DFT results

We ran ωB97M-V/SMD//B3LYP-D4 with no outer waters on aqueous [SnF2(OH)4]²⁻ (octahedral, singlet) and found that its Wiberg bond order from Sn to F is 0.41, its lowest Wiberg bond order from Sn to hydroxide is 0.51 and its highest Wiberg bond order from Sn to hydroxide is 0.54.